gallium(III) nitride, migration of the Zr_Ga–V_Ga pair, q=-2; HSE06; migration barrier in all three dimensions 2.65 eV; max. ETS over solute jumps 0.70 eV
FNaO4PY in C2/m, Na on the Y site (Na_Y); r2SCAN with HSE06 band edges (remark: further charges may be stable); no. of unpaired e⁻ (charge -1) 1; no. of unpaired e⁻ (charge -2) 0.00
AuO6Sc3(110) surface in P-1, top layer O, then O and O; r2SCAN; azimuthally averaged tensile surface stress 2.2 N/m
orthorhombic yttrium tungstate in Pbcn, native O interstitial (O_i); r2SCAN with HSE06 band edges; emission FWHM at 300 K for hole capture in charge state -1 0.89 eV
CaMn2P2(103) surface in I4/mmm, top layer Mn, then P, from the bulk band edges; HSE06; valence band maximum below the vacuum level 4.00 eV
CrCsO7P2(110) surface in P21/c, top layer O, then CsO and Cs; r2SCAN+U; surface energy σ 0.50 J/m²
Au5Sn in R32, (0001) surface, ending in Au2Sn over 3 Au; r2SCAN; work function 4.70 eV
Sr(BixSb1−x)2O6 (x = 0.75) in P-31m, random alloy; HSE06; theoretical E_gap with SO coupling 2.99 eV
defect chalcopyrite ZnGa2Te4 in I-4, Te on Zn's site; r2SCAN+rVV10 with HSE06 band edges; E(-/2-) - E_VBM 1.45 eV; E_CBM - E(-/2-) 0.35 eV
Cu3La8O16(01-1) surface in P1, top layer La, then O and O, from the bulk band edges; HSE06; conduction band minimum below the vacuum level 3.26 eV
orthorhombic-II hafnia, C dopant on an O site (C_O), site 4c at 0.48 0.25 0.84; DD-RSH-CAM (remark: further charges may be stable); E(4+/2+) - E_VBM 2.58 eV; E_CBM - E(4+/2+) 3.08 eV; E(2+/0) - E_VBM 3.55 eV; E_CBM - E(2+/0) 2.11 eV; E(0/-) - E_VBM 3.58 eV; E_CBM - E(0/-) 2.09 eV
GaLaO5Sr2 in Fmmm, vacancy on the La sublattice (V_La); r2SCAN with HSE06 band edges; E(+/0) - E_VBM 0.05 eV; E_CBM - E(+/0) 4.94 eV
strontium nitrate in Pa-3, H interstitial (H_i), in equilibrium with the phases into which the crystal would decompose; r2SCAN with HSE06 band edges (remark: further charges may be stable); energy of formation for net charge +1 with the electron chemical potential at the VBM -0.37 eV; energy of formation for net charge 0 with the electron chemical potential at the VBM 3.00 eV; energy of formation for net charge -1 with the electron chemical potential at the VBM 6.23 eV
Ag2GeHgS4 in Pc, Al dopant on a Ge site (Al_Ge); HSE06; E(+/0) - E_VBM 0.04 eV; E_CBM - E(+/0) 1.50 eV; E(0/-) - E_VBM 0.06 eV; E_CBM - E(0/-) 1.48 eV
ordered zinc-blende As2GaIn, migration of the K interstitial, q=+1; RPA+ on r2SCAN's orbitals; migration energy for three-dimensional diffusion 1.01 eV
enargite AsCu3S4(010) surface, top layer Cu2S2, then CuAsS2; r2SCAN; surface energy σ 0.29 J/m²
NiAl3 in Pnma, neutral Ni vacancy, Ni-rich; r2SCAN; unrelaxed defect formation energy 2.51 eV; change in total magnetization 0.0 μ_B
Ba2O6PtZr in Fm-3m, F dopant on an O site (F_O); r2SCAN with HSE06 band edges; E(+/0) - E_VBM 2.13 eV; E_CBM - E(+/0) 1.18 eV; E(0/-) - E_VBM 3.07 eV; E_CBM - E(0/-) 0.24 eV
GaNO2Zn2 in Cmc21, vacancy on the N sublattice (V_N); r2SCAN with HSE06 band edges (remark: further charges may be stable); ZPL of the conduction-band-to-defect transition (initial charge state +3) 1.85 eV; relaxation energy for electron capture in charge state +3 0.94 eV; average phonon energy for electron capture in charge state +3 28 meV; lower limit of the Huang-Rhys parameter for electron capture at q = +3 33.0; classical nonradiative multiphonon (NMP) barrier for electron capture in charge state +3 0.22 eV; vertical emission energy for radiative electron capture by the +3 state 0.91 eV
Co2Ga3(01-11) surface in P-3m1, top layer Ga, then Co; r2SCAN; μ_loc (topmost Co atoms) 1.56 μ_B
B3LiN6Sr4(100) surface in Im-3m, top layer half a layer of Sr, then N; r2SCAN (remark: The ionisation energy lies outside the usual range, so it may be wrong); azimuthally averaged tensile surface stress -0.1 N/m
zinc-blende GeSi, As dopant on a Ge site (As_Ge), in the growth that favours it most; r2SCAN with HSE06 band edges (remark: further charges may be stable); energy of formation for net charge +1 with the electron chemical potential at the VBM 0.07 eV
S3Sb3Se in P-1; r2SCAN+rVV10; theoretical bandgap in the monolayer limit 0.00 eV
chalcopyrite MgSiP2 in I-42d, Si on Mg's site; DD-RSH-CAM (remark: further charges may be stable); E(2+/+) - E_VBM 1.41 eV; E_CBM - E(2+/+) 0.77 eV; E(+/0) - E_VBM 1.73 eV; E_CBM - E(+/0) 0.45 eV
zinc tungstate(110) surface in P2/c, top layer O, then O; r2SCAN; surface energy σ 0.80 J/m²
Ca2F2Mg5O22Si8(010) surface in C2/m, top layer half a layer of O, then Ca; r2SCAN; surface energy σ 1.17 J/m²
NiSbTe3 in C2/m; r2SCAN+rVV10; monolayer E_vac − E_VBM 4.75 eV; E_vac − E_CBM (monolayer) 4.68 eV; monolayer thickness excluding van der Waals radii 5.08 Å; interlayer spacing in the crystal 5.70 Å; shortest interlayer contact 3.43 Å
AgAl0.375Ga0.625Se2 in I-42d, random alloy; r2SCAN; formation energy -0.62 eV atom⁻¹
Al3.733Y0.267C3 in R-3m, random alloy; r2SCAN (remark: The semilocal gap was 0.06 eV narrower at other k-points than at the end members' valleys, so the gap is too wide by about that); ΔH_mix 48.9 meV/atom; regular solution parameter Ω 1.374 eV per shared site; D_calc 3.16 g/cm³; volume expansion relative to Vegard's rule 0.6 %
Ba3InSe4Br in I4/mcm, Br vacancy, in the growth that favours it most; r2SCAN+rVV10 with HSE06 band edges; energy of formation for net charge +1 with the electron chemical potential at the VBM -0.91 eV; energy of formation for net charge 0 with the electron chemical potential at the VBM 1.72 eV; energy of formation for net charge -1 with the electron chemical potential at the VBM 2.99 eV
In3AsSe6 in P-1, N on Se's site, site 2i at 0.29 0.34 0.86; r2SCAN+rVV10 with HSE06 band edges (remark: further charges may be stable); luminescence band width at 300 K for capture of an electron by the defect with charge 0 0.44 eV
CdCu2SSe3Si in Cm, vacancy on the Si sublattice (V_Si); r2SCAN with HSE06 band edges (remark: further charges may be stable); no. of unpaired e⁻ (charge +2) 0.00; no. of unpaired e⁻ (charge +1) 1; no. of unpaired e⁻ (charge 0) 0.00; no. of unpaired e⁻ (charge -2) 2; no. of unpaired e⁻ (charge -3) 1